Computed values

compound, system, functional, remark, singlet–triplet electronic energy gap (ES − ET) [eV]
gaseous WF2(NH2)⁻, "triplet, anion of: amidodifluorotungsten", PBE0-D3(BJ)//ωB97X-D3(BJ), "the singlet is spin-contaminated, so the true gap may differ much", 0.24